Crystal & Space group & System & Functional & Remark & Result \\
\hline
Sr$_{2}$SBr$_{2}$ & R$\bar{3}$m, no. 166 & - & rev-vdW-DF2 & - & hole effective mass (harmonic mean over directions) 0.886 m0; isotropic shear modulus μ (Hill approximation) 11.01 GPa; modulus of elasticity (Hill average) 27.94 GPa; elastic stiffness coefficient c$_{11}$ 49.96 GPa; elastic stiffness coefficient c$_{12}$ 13.38 GPa \\
NbTlNa$_{2}$O$_{4}$ & I$\bar{4}$2m, no. 121 & +1% biaxial strain in the (110) plane & DFT-PBEsol & - & hole effective mass (harmonic mean over directions) 2.030 m0; strain energy 0.334 meV/atom; average in-plane stress (tensile positive) 0.401 GPa \\
CH6F6N3As & R-3m & - & r2SCAN+D3(BJ) & doubtful: two programs disagree under rVV10 & average nearest-neighbor distance ⟨d$_{NN}$⟩ 1.327 Å; d$_{min}$(F–first shell) 1.740 Å; maximum distance from F to its first-shell neighbors 1.741 Å \\
Sc5GeSeS4 & C2/m & +2.4% biaxial strain in the (010) plane & DFT (r2SCAN) & - & calculated band gap 0.00 eV \\
Ti$_{5}$Se$_{3}$S & Cm, no. 8 & - & optPBE-vdW & - & density of states N(E) averaged over approximately E$_{F}$ ± 0.2 eV 0.772 states/eV per atom \\
O3-ScNaO$_{2}$ & - & - & hybrid DFT (HSE06) & - & calculated direct band gap 6.553 eV; median optical transition energy E$_{med}$ 10.39 eV \\
Zr2GeC MAX phase & P63/mmc & - & hybrid DFT (HSE06) & - & density of states N(E) averaged over approximately E$_{F}$ ± 0.2 eV 0.277 states/eV per atom; isotropic shear modulus μ (Hill approximation) 101.4 GPa; modulus of elasticity (Hill average) 249.4 GPa; elastic stiffness coefficient c$_{11}$ 280.1 GPa; elastic stiffness coefficient c$_{12}$ 74.95 GPa; elastic stiffness coefficient c$_{13}$ 100.1 GPa \\
Al$_{2}$MoTi$_{3}$ & Cmmm, no. 65 & - & DFT-PBEsol & - & ΔE$_{f}$ -0.38 eV atom⁻¹ \\
AlFeRuTa & F$\bar{4}$3m, no. 216 & - & DFT-PBEsol & - & ΔE$_{f}$ -0.57 eV atom⁻¹ \\
Pd8Mn & I4/mmm & - & DFT (r2SCAN) & - & elastic stiffness coefficient c$_{13}$ 150.0 GPa; elastic stiffness coefficient c$_{33}$ 219.0 GPa; elastic stiffness coefficient c$_{44}$ 92.11 GPa; maximum site-projected spin moment 4.264 Bohr magnetons; Poisson's ratio (Voigt–Reuss–Hill average) 0.339; longitudinal sound speed in the polycrystalline material 4.793 km/s \\
CuRb$_{2}$Br$_{7}$ & I4/mmm, no. 139 & - & DFT (r2SCAN) & - & ΔE$_{f}$ -1.06 eV atom⁻¹ \\
PtSSe & I2$_{1}$2$_{1}$2$_{1}$, no. 24 & on the lattice of SnSSe & DFT (r2SCAN) & - & average nearest-neighbor distance ⟨d$_{NN}$⟩ 2.288 Å; average nearest-neighbor distance at the 4-coordinate Pt site 2.314 Å \\